Computed values

Q: What does PBE+D3(BJ) give for In4AlGaSe3S3 (Cm, no. 8)?
A: The conduction-band effective mass is 0.26 m₀.